{"formula": "N-covered Nb(110) at a coverage of 13.0 N atoms/nm², starting from the clean surface", "case": "0.92 nm² cell", "xc": "r2SCAN+rVV10", "remark": "a rebuilt layer, which a real surface needn't reach; from a provisional projection", "mean ICOHP per N–Nb bond for added N coordinated to 6 Nb and lying more than 0.6 Å below at least one of them [eV]": -3.48, "mean nitrogen–niobium bond order from ICOBI for added nitrogen that is 6-fold coordinated by niobium and sits over 0.6 Å below at least one of those atoms": 0.47}